Simulation summary

formula	space group	case	theory	calculated widest band gap in the vicinity of the Fermi level [eV]	calculated E_gap (HOMO-LUMO) [eV]	experiment
Li2TaNbO6	R3	neutral O-site vacancy (VO) (site 1 of 2), 40-atom simulation cell	DFT (PBEsol)	3.026	0.397	-
rock-salt NaCl	Fm-3m	Br substituting for Cl, 1 in 16	DFT (PBE)	4.863	4.863	undoped NaCl (NaCl structure, Fm-3m): band gap 8.5 eV (approximate value)
CdZn5Se5Te	Cm	neutral Zn-site vacancy (VZn) (site 3 of 5), 36-atom simulation cell	DFT-LDA	1.064	0.000	-
GeSi2O6	C2	neutral Si-on-Ge antisite (SiGe), 36-atom simulation cell	SCAN	5.321	5.321	-